Simulation summary

* Mn-Sn compound Mn5Sn7 in #107, (1 1 0) slab, top layer 2 Mn, then MnSn3: r2SCAN vacuum work function 3.86 eV
* Ba4Au3Si20 in Pm-3n, (110) surface, ending in Si over 2 Si: r2SCAN vacuum work function 4.40 eV
* Nb-Be compound Nb2Be17 in #166, (0001) slab, top layer Nb2Be6, then Be: r2SCAN vacuum work function 5.03 eV
* calcium silver nitride Ca6Ag16N in #229, (1 0 0) slab, top layer a half layer of Ag, then Ca2Ag4: r2SCAN vacuum work function 3.50 eV